| compound | case | functional | remark | silicon–hydrogen bond length in the adsorbate [Å] | silicon–chlorine bond length in the adsorbate [Å] |
|---|---|---|---|---|---|
| SiH3Cl adsorbed on Si-terminated CoSi2(111) precovered with 2.7 Me-amd per nm² | 1.49 nm² cell, Me-amd: N,N'-dimethylacetamidinate | rev-vdW-DF2 | the layer has a lower arrangement that the search missed | 1.48 | 2.14 |